Mg₂Si (Pnma), point defect Sn_{Si}, substituted fraction x = 1/16 by HISS -> electronic density of states near the Fermi level (within about 0.4 eV) 0.120 states/eV per atom
Ta2Ru (P4/mmm), (101) surface, 12.1 Å film by DFT (PBEsol) -> surface energy 3.1 J/m^2
(11-20) Mn₂AuN surface (R-3m), d_slab = 4.3 Å by HISS (remark: doubtful: this k-mesh is coarse for a metal) -> work function Φ 4.1 eV
ZrInSb₂ (Amm2), neutral point defect Hᵢ, 24-site supercell by MS-PBEl -> electronic density of states near the Fermi level (within about 0.4 eV) 0.344 states/eV per atom
CeCo₁₂B₆ (R-3m), neutral point defect V_{Co} (4-fold site), 38-atom supercell, elemental reference states by DFT (r2SCAN) (remark: doubtful: it includes the strain energy of another functional's geometry) -> E_f 2.2 eV
Na₇LiO₈ (C2/m) by SevenNet-l3i5 (machine-learned potential) -> B0 46 GPa
Rb₂PdSSe (Cmc2₁) by HISS -> calculated VBM–CBM gap 2.6 eV
Y₈P₄TeSe₃ (Imm2) by DFT (PBEsol) -> V/N 23 Å^3/atom
CaZrSi2O7 (C2) by DFT (PBEsol) -> B0 141 GPa
NbNiAs, (100) film, about 9 Å thick, with P for the outermost As by MS1 -> electronic density of states near the Fermi level (within about 0.2 eV) 0.531 states/eV per atom
WHfTe₂S₂ (Cm) by hybrid DFT (HSE06) -> calculated VBM–CBM gap 0.0 eV
Ca2Hf3O8 (C2/m), (100) surface, 10.5 Å film by DFT (LDA) (remark: doubtful: it includes the strain energy of another functional's geometry) -> surface energy 0.8 J/m^2
Li₂MnTeO₆ (C2), neutral point defect V_{Li} (6-fold site), 30-site supercell by hybrid DFT (HSE06) -> calculated widest gap in the density of states around EF 3.127 eV, calculated electronic gap between occupied and empty levels 0.275 eV, total magnetic moment per cell 8 μ_B, maximum atom-resolved spin moment 2.735 μ_B
AuGa, (10-10) thin film, ≈10 Å thick, Ga → In substitution at the outermost Ga sites by vdW-DF-cx -> work function Φ 4.0 eV
In₇GaP₇As (Pm), neutral point defect V_{In} (site 4 of 7), 32-atom supercell, elemental reference states by DFT (PBEsol) -> E_f 3.5 eV
K₂SBr₃Cl₃ (Fmm2) by DFT (PBEsol) -> formation energy from the elements -1.0 eV per atom